Calculated properties

- Mo2AsP3 (space group Cm): optB88-vdW theoretical band gap 0.00 eV
- Mo2S2SeTe (space group P3m1), P_S center (site 2 of 2), 1 in every 8 substituted: PBE+D3(BJ) theoretical gap between filled and empty levels 0.000 eV
- nadorite (PbSbO2Cl), (100)-oriented surface, d_slab = 11.4 Å: DFT (PBE) mean distance to the nearest neighbour 2.311 Å, distance between the film's outermost nuclei 11.96 Å, shortest distance between two atoms 1.981 Å
- ScInAlN3 (space group P3m1), neutral V_In center, supercell size: 24 atoms: DFT (PBE) theoretical widest gap near the Fermi level 1.660 eV, theoretical gap between filled and empty levels 0.000 eV
- GeSb2Se2Te2, sheet: revTPSS (remark: doubtful) electron affinity 4.12 eV
- Al2GaAs3 (space group I-4m2), (100)-oriented surface, d_slab = 4.0 Å: DFT (PBE) surface energy 0.53 J/m2
- Ru2FePb (space group Fm-3m), (110) surface, 11.0 Å film: r2SCAN meta-GGA magnetic moment 1.20 μB/atom
- TlBi2 (space group P6/mmm), (11-20)-oriented surface, d_slab = 14.4 Å: DFT (PBE) surface energy 0.20 J/m2